Calculated properties

Q: What does r2SCAN give for Al2CoFePt2Ti2 (P-4m2, tetragonal)?
A: The intensity reflection coefficient at 450 nm is 50 %, the intensity reflection coefficient at 550 nm is 48 %, the intensity reflection coefficient at 633 nm is 46 % and the intensity reflection coefficient at 650 nm is 47 %.